Computed values

Cs3K2AuSb2 [R-3m] was studied in r2SCAN+D3(BJ), where its volume equals 40.2 Å³ per atom.